Formula & System & Method & Remark & Result \\
\hline
gaseous IrBr3 & - & ωB97M-V//PBE0-D3(BJ) & a ground state's spin is unsure & electronic ground-state spin multiplicity 3 \\
amorphous MoO$_3$ with 4.1 × 10¹⁴ OH/cm² (model of Mo native oxide) & reaction Hf(NMe2)4 → Hf(NMe2)3* + NMe2* (Hf(NMe2)4 = tetrakis(dimethylamido)hafnium) at a full inhibitor layer of butanethiol (bound by BuSH + OH* → C4H9S* + H2O; 4.1 per nm²), less one molecule per cell,, 1.46 nm² periodic slab, gas held at 10 Pa & transition-state theory on HSE06-D3(BJ)//r²SCAN+rVV10 & not checked against measurements; from a constrained structure, not a true saddle; one patch of a glass that a learned potential made; with estimated vibrations & log10 of the surface reaction rate constant relative to the adsorbed state, k in s⁻¹, T = 250 °C 7.9 \\